{"formula": "Mg3Te2Se", "sg": "Cmc2_1", "xc": "r2SCAN+rVV10", "E_b (hydrogenic donor) [meV]": 57.3, "effective Bohr radius of a hydrogenic donor [Å]": 17.5, "static relative permittivity ε_r screening a point charge": 7.2}